Computed values

crystal, symmetry, case, theory, remark, result
In2AlSb3, "Imm2, no. 44", -, B3LYP, -, theoretical minimum direct band gap 1.028 eV
Hg4BeSeTe4, "R3m, no. 160", -, B3LYP, -, theoretical minimum direct band gap 0.325 eV
CuPN2, I-42d, "+2.4% uniaxial strain along [001], other dimensions held", AM05, -, elastic strain energy 5.786 meV atom⁻¹; uniaxial stress (tension positive) 7.929 GPa
Ta4Au, "Fmmm, no. 69", -3% biaxial strain in the (010) plane, EAM (force field), doubtful: it relaxed to a cell whose proportions differ from the given one's by over 8%, "elastic strain energy 28.79 meV atom⁻¹; average in-plane normal stress (+ tensile, − compressive) -8.889 GPa"
Rb3K2AgO2Te, "P-4m2, no. 115", -, PBEsol, -, polycrystalline transverse sound velocity 1.692 km/s; Debye temperature from elastic constants 178.0 K
TaWMoP3, R3, -, HSE06, -, E_f -0.7 eV atom⁻¹
BaMgAg2Al, "I-4m2, no. 119", -, r2SCAN, -, average volume per atom 25 Å³ per atom
Mn2FeZn, "P4/mmm, no. 123", -, LDA (VWN), -, theoretical bandgap energy 0.0 eV